Calculated properties

Fe3Sn2 (R-3m), at 1.5 GPa by DFT (PBEsol) → density of states within about 0.2 eV of the Fermi level 0.591 states/eV per atom, spin polarisation near the Fermi level 7.64 %, largest spin moment on one atom 2.046 μB [experiment: Fe3Sn2 (rhombohedral, R-3m) at ambient pressure: ordered moment 2.02 μB (for Fe, 4.2 K)]
CaMnAs₂ (I4/mmm), at 1.5 GPa by DFT (r2SCAN) → density of states within about 0.2 eV of the Fermi level 0.131 states/eV per atom, largest spin moment on one atom 3.495 μB
Au₃AgIn₅ (I4̄m2) by DFT (LDA) → density of states within about 0.2 eV of the Fermi level 0.323 states/eV per atom
BaScIn2O6 (R-3) by SCAN → density of states within about 0.2 eV of the Fermi level 1.037 states/eV per atom
LaRuCrSi2 (I-4m2) by DFT (PBEsol) → density of states within about 0.2 eV of the Fermi level 0.509 states/eV per atom, spin polarisation near the Fermi level 25.03 %, shear modulus (Hill average) 64.69 GPa, Young's modulus (Hill average) 165.8 GPa, elastic constant C11 199.5 GPa, elastic constant C12 93.96 GPa
TiGe₃ (Cmcm) by hybrid DFT (HSE06) (remark: doubtful: the k-mesh, or the interpolation on it, may be too coarse) → density of states within about 0.2 eV of the Fermi level 0.271 states/eV per atom
TaRuCoAl (Pmmm) by DFT (LDA) → density of states within about 0.2 eV of the Fermi level 0.806 states/eV per atom, mean Fermi velocity 2.897 10⁵ m/s, spin polarisation near the Fermi level 14.07 %, largest spin moment on one atom 0.259 μB
LaAlO (P4/nmm) by rSCAN → density of states within about 0.2 eV of the Fermi level 0.501 states/eV per atom
CaIn₂Sb (P4/mmm) by DFT (PBEsol) → density of states within about 0.2 eV of the Fermi level 0.440 states/eV per atom, shear modulus (Hill average) 14.07 GPa, Young's modulus (Hill average) 38.04 GPa, elastic constant C11 62.58 GPa, elastic constant C12 43.38 GPa, elastic constant C13 30.33 GPa
ordered BaMg₀.₇₅Zn₀.₂₅ (P4/mmm), -1.2% biaxial strain in the (001) plane by r2SCAN+SOC → density of states within about 0.2 eV of the Fermi level 0.811 states/eV per atom, energy relative to the unstrained cell 0.758 meV/atom, mean in-plane stress, positive in tension -0.283 GPa
HfNiGa (P6̄2m), +3% biaxial strain in the (0001) plane by DFT (PBEsol) → density of states within about 0.2 eV of the Fermi level 0.483 states/eV per atom, energy relative to the unstrained cell 18.64 meV/atom, mean in-plane stress, positive in tension 5.955 GPa
Ca₃YTe₄ (Cmmm) by DFT (r2SCAN) → density of states within about 0.2 eV of the Fermi level 0.294 states/eV per atom, shear modulus (Hill average) 28.63 GPa, Young's modulus (Hill average) 71.04 GPa, Poisson's ratio (Hill average) 0.241, longitudinal speed of sound in a polycrystal 4.200 km/s, transverse speed of sound in a polycrystal 2.454 km/s
Pt₂Pd₃Ni₃ (Pmmm) by HISS (remark: doubtful: the cell isn't fully relaxed) → density of states within about 0.2 eV of the Fermi level 0.397 states/eV per atom, spin polarisation near the Fermi level -50.27 %, largest spin moment on one atom 1.468 μB
Ta₆Mo (I4/mmm), at 3 GPa by DFT (PBEsol) → density of states within about 0.2 eV of the Fermi level 1.141 states/eV per atom
Zr3IrPdIn3 (P-6) by DFT (LDA) → density of states within about 0.2 eV of the Fermi level 0.463 states/eV per atom
Sn2GeTe6 (P-3m1) by rev-vdW-DF2 → density of states within about 0.2 eV of the Fermi level 0.603 states/eV per atom